{"compound": "rhombohedral Cs2FeSe2O6", "space_group": "R-3m", "method": "r2SCAN", "computed band gap [eV]": 0.98}
{"compound": "tetragonal Sc5IrIn4", "space_group": "P4/mmm", "system": "biaxial ε_∥ = -0.5%, (001) plane", "method": "LAK", "computed band gap [eV]": 0.00}
{"compound": "monoclinic C8H4As2", "space_group": "P2_1/c", "system": "pressurized to 2 GPa", "method": "DSH", "computed band gap [eV]": 2.15}
{"compound": "Au2GeSe3", "space_group": "Cmc21", "method": "HSE06", "computed band gap [eV]": 1.37}
{"compound": "trigonal NbVS2Se2", "space_group": "P-3m1", "system": "NSP calculation", "method": "HSE06", "computed band gap [eV]": 0.00}
{"compound": "Co6TaSi4", "space_group": "P-6m2", "method": "BEEF-vdW", "computed band gap [eV]": 0.00}
{"compound": "tetragonal Sc5Cu4Al", "space_group": "P4/mmm", "system": "[100] axis strained uniaxially by +3%", "method": "PBEsol", "computed band gap [eV]": 0.00}
{"compound": "triclinic BiSb3P4Se4", "space_group": "P1", "system": "at the lattice parameters of BiSb3P4S4", "method": "HSE06+D3(BJ)", "computed band gap [eV]": 0.91}
{"compound": "monoclinic La4Pd3Rh", "space_group": "Cm", "system": "Cc atomic arrangement", "method": "r2SCAN", "computed band gap [eV]": 0.00}
{"compound": "TaIr2", "space_group": "Fd-3m", "method": "BLYP", "computed band gap [eV]": 0.00}
{"compound": "tetragonal Pd8Al", "space_group": "I4/mmm", "system": "pressurized to 3 GPa", "method": "r2SCAN", "computed band gap [eV]": 0.00}
{"compound": "Hf2Co6C", "space_group": "Fm-3m", "method": "PBEsol+DMFT", "computed band gap [eV]": 0.00}
{"compound": "Ag2CdSiSTe3", "space_group": "Cm", "system": "Cm order with 50% unlike pairs", "method": "HSE06", "computed band gap [eV]": 1.48}
{"compound": "InAlSb2", "space_group": "R3m", "system": "+1% biaxial strain in the (0001) plane", "method": "r2SCAN", "computed band gap [eV]": 0.79}
{"compound": "monoclinic SnPt2STe4Se", "space_group": "Cm", "system": "+1.5% shear, axes [001] and [010]", "method": "HISS", "computed band gap [eV]": 0.00}
{"compound": "orthorhombic MgAg2GeSe4", "space_group": "Fmm2", "method": "HSE06", "computed band gap [eV]": 1.18}
{"compound": "Ag2UF6", "space_group": "P-62m", "method": "HSE06", "computed band gap [eV]": 3.04}
{"compound": "tetragonal ordered Mg0.5Cd0.5S", "space_group": "P-4m2", "system": "at the lattice parameters of MgCdSe2", "method": "HSE06", "computed band gap [eV]": 2.65}
{"compound": "Cu5PO4Te", "space_group": "P4/nmm", "method": "HSE06", "computed band gap [eV]": 1.99}
{"compound": "monoclinic Li2CrI4", "space_group": "C2/m", "method": "HSE06", "computed band gap [eV]": 2.41}
{"compound": "triclinic ZnInGaSe3Te", "space_group": "P1", "system": "+2.4% uniaxial deformation along [100], cell otherwise fixed", "method": "revM06", "computed band gap [eV]": 3.36}
{"compound": "monoclinic CaTeF6", "space_group": "C2/m", "method": "DD-RSH-CAM", "computed band gap [eV]": 8.45}
{"compound": "rhombohedral Ba3SeO6", "space_group": "R-3", "method": "DD-r2SCANH", "computed band gap [eV]": 5.77}
{"compound": "cubic barium titanium oxide", "space_group": "Pm-3m", "method": "PBEsol", "computed band gap [eV]": 1.79, "expt.": "band gap = 3.41 eV (thermal gap from high-temperature equilibrium conductivity (above 600 C), conductivity minimum vs PO2)"}